{"compound": "Ti2CaSrO6", "space_group": "I-42m", "method": "PBE+U", "remark": "doubtful: it includes the strain energy of another functional's geometry", "energy of mixing from CaTiO3 and SrTiO3 in the I4/mcm structure [meV/atom]": 6.550}